Compound; Space group; Case; Theory; Remark; Result
fcc platinum(001) surface; -; 11.9 Å thick; LDA; doubtful; electronic DOS in a window of about ±0.2 eV centered on the Fermi energy 1.971 states/eV per atom
orthorhombic Cd₂Hg₃Se₂Te₃; Imm2; -; PBEsol; -; "unit-cell parameter a 4.511 Å; lattice constant b 4.512 Å; length of lattice vector c 31.58 Å; ρ 7.064 g cm⁻³; average nearest-neighbour interatomic distance 2.727 Å; shortest interatomic distance 2.665 Å"